First-principles data

## the gas-phase protolysis HfCl4 + HCOOH → Hf(HCOO)Cl3 + HCl
ωB97M-V//ωB97X-D3(BJ) results
remark: this method missed its lab check on activation energies
activation enthalpy at 298 K (from separated reactants, singlet path): 2.6 kJ/mol

## methyl-functionalized amorphous SiO$_2$ (model of SiOCH) with 2.8 Si-CH$_3$/nm² and 1.4 OH/nm², RuO4 adsorbed on a full inhibitor layer of butanoic acid (bound by nPrCOOH + OH* → C4H7O2* + H2O; 0.7 per nm²), supercell area of 1.45 nm²
r2SCAN+rVV10 results
remark: one patch of a glass that a learned potential made; the slab may have a lower form
shortest distance from the molecule's O to the surface's Si: 3.13 Å
height of the precursor's Ru above the undisturbed layer's top heavy atom: -0.8 Å
net Bader charge of the adsorbed molecule: -0.05 e

## wurtzite Zn0.67Mg0.33O with uncompensated vacancies on 6.25% of the O sites, stress-free, one quasi-random Zn32Mg16O45 cell
r2SCAN+rVV10 results
mean Born effective charge of Zn (perpendicular to c): 1.92 e
mean Born effective charge of Zn (along c): 2.00 e
mean Born effective charge of Mg (perpendicular to c): 1.94 e
mean Born effective charge of Mg (along c): 1.99 e
mean Born effective charge of O (perpendicular to c): -2.05 e
mean Born effective charge of O (along c): -2.13 e

## near-interfacial V_O defect with one N atom added, a-Al$_2$O$_3$ on a-InGa$_3$Zn$_2$O$_8$, depth in a-Al$_2$O$_3$ = 0.7 Å, relative to interface 1
HSE results
remark: one site in one model
net spin moment (charge state -1): 0.00 μB
length of the N atom's shortest bond, to Al (charge state -1): 1.81 Å
intrinsic atomic orbital (IAO) charge of the N atom (charge state -1): -1.13 e